Within r²SCAN, SrPd2Si2 [I4/mmm] is found to have a formation energy from the elements of -0.76 eV per atom.

Within r2SCAN+rVV10, ordered HgTe0.8Se0.2 [R3m] is found to have a cell volume per atom of 33.6 Å³/atom.